Simulation summary

At the ωB97M-V/SMD//B3LYP-D4 level, the second transition state for V–O bond breaking in V<sub>2</sub>O<sub>5</sub> wet etching by aqueous F⁻ (cluster model VO(OH)<sub>2</sub>-OVO(OH)<sub>2</sub>) (3 further explicit waters, etchant at 1 mol/L, a path on which the metal first binds the new group; at this point: V-O breaks) (remark: the vibrations don't confirm a saddle) shows an IAO partial charge of the central V of 1.44 e and an IAO partial charge of the leaving oxygen atom of -0.70 e.